Calculated properties

| compound | symmetry | method | ΔE<sub>f</sub> [eV/atom] |
|---|---|---|---|
| Cu<sub>2</sub>NiBa<sub>9</sub>Si<sub>15</sub> | P-62m | r²SCAN | -0.50 |
| Zn<sub>3</sub>Pt<sub>4</sub>Ge<sub>3</sub>Si<sub>2</sub> | P-43m | r²SCAN | -0.40 |
| GeBr<sub>2</sub> | P-3m1 | rev-vdW-DF2 | -0.58 |
| NdCo2Ru2B4 | P-4 | r2SCAN+rVV10 | -0.46 |
| Mo<sub>3</sub>P<sub>5</sub> | P-6m2 | r²SCAN | -0.59 |
| Cs<sub>4</sub>N<sub>9</sub>Br | P4<sub>2</sub>/mmc | r²SCAN | -0.45 |
| HfMgTl<sub>2</sub>S<sub>4</sub> | I-42m | r2SCAN+rVV10 | -1.17 |
| Sn<sub>2</sub>CaAs<sub>2</sub> | R-3m | rev-vdW-DF2 | -0.58 |
| PbTlAu<sub>2</sub> | P-6m2 | GGA-PBEsol | -0.02 |
| LaCs<sub>3</sub>I<sub>4</sub>Br<sub>2</sub> | P-4 | r²SCAN | -1.94 |
| tetragonal Li$_2$CuTaS$_4$ | P$\bar{4}$2m, tetragonal | r²SCAN | -1.13 |
| HfVRu2 | P4/mmm | GGA-PBE | -0.42 |